Ti2FePtSb2 (I-42d) was studied in PBEsol (remark: doubtful), where its hole mass (harmonic mean over directions) equals 1.348 m_e.

Within r²SCAN+rVV10, BaOsF6 (R-3m) (remark: doubtful) is found to have a hole mass (harmonic mean over directions) of 7.965 m_e.

Within MS-PBEl, Sr4Bi2O (I4/mmm) is found to have a hole mass (harmonic mean over directions) of 0.209 m_e.

monoclinic CdZn3SSe2Te (Pm, no. 6) was studied in TASK, where its hole mass (harmonic mean over directions) equals 0.331 m_e.

rhombohedral Bi2BaLi4 (R-3m, no. 166) was studied in PBEsol, where its hole mass (harmonic mean over directions) equals 0.199 m_e, its shear modulus (Hill average) equals 21.65 GPa, its Young's modulus (Hill average) equals 51.60 GPa, its elastic constant C11 equals 65.83 GPa and its elastic constant C12 equals 11.56 GPa.

GaAl4N5 (Immm) was studied in HSE06, where its hole mass (harmonic mean over directions) equals 0.636 m_e.

Within r²SCAN+D3(BJ)-ATM+SOC, a sheet of SnTeS4 (C2/m) (1 layer) is found to have a hole mass (harmonic mean over directions) of 0.496 m_e.

Sb4S2SeTe3 (Cm) was studied in LDA, where its hole mass (harmonic mean over directions) equals 0.263 m_e.